Computed values

Q: What does optB88-vdW give for Ag3 Cu1 [P63/mmc]?
A: The V/N is 16.5 Å3/atom.

Task: estimate the TM result for a two-dimensional (2D) nanosheet of ordered SnMoS2.5Se1.5 [Cm] (1L) (remark: doubtful).
Answer: ionization potential (IP) 5.48 eV

Task: estimate the SevenNet-0 (machine-learned potential) result for Co1 Ni1 Zn1 Zr1 [I-4m2] (remark: doubtful).
Answer: V/N 14.1 Å3/atom

Task: estimate the PBEsol result for Ag1 Cu1 Mg4(100) surface [I422] (9.7 Å thin film).
Answer: work function φ 3.52 eV

Task: estimate the r2SCAN result for ordered Sr3Hg2Sn0.5Ge1.5 [C2] (remark: doubtful: it includes the strain energy of another functional's geometry).
Answer: enthalpy of mixing ΔH_mix from the Immm end members Sr3Hg2Sn2 and Sr3Hg2Ge2 3.220 meV/atom

Task: estimate the r2SCAN result for Cs2MgZnAg2S4 [C222].
Answer: V/N 27.0 Å3/atom

Q: What does BEEF-vdW give for GdCu4Ga [F-43m]?
A: The maximum site-projected spin moment is 6.760 μ_B.

Task: estimate the r2SCAN result for Ca1 P2 Pd4(001) surface [P42/mnm] (7.4 Å thin film).
Answer: theoretical band gap E_g 0.00 eV